Calculated properties

According to HSE06, Mg on Al's site next to Mg on Al's site in α-Al2O3 in R-3c (charge -1, spin 1/2, about C1 symmetry, nucleus: O with 2 Al at 1.83 to 1.95 Å and 2 Mg at 2.02 to 2.29 Å, with the most spin) has a smallest-magnitude principal value of the ¹⁷O hyperfine tensor of 71.2 MHz, an oxygen-17 hyperfine interaction tensor eigenvalue with the middle absolute value of 71.9 MHz, a principal component of A(¹⁷O) with the largest absolute value of -275 MHz and a core-polarisation term of the isotropic ¹⁷O HFCC of 96.3 MHz.

According to HSE06, the tantalum–nitrogen complex (Ta_Hf–N_O) in monoclinic hafnium oxide in P21/c (charge +1, spin 1/2, on the O site with 3 Hf at a mean 2.08 Å, about C1 symmetry, nucleus: O with 1 Ta at 1.94 Å and 2 Hf at 2.14 to 2.22 Å, 2.66 Å from the atom with the most spin) (remark: this charge is never the stable one) has a smallest-magnitude principal value of the ¹⁷O hyperfine tensor of -4.55 MHz, an oxygen-17 hyperfine interaction tensor eigenvalue with the middle absolute value of -5.12 MHz, a principal component of A(¹⁷O) with the largest absolute value of -35.1 MHz and a core-polarisation term of the isotropic ¹⁷O HFCC of 8.44 MHz.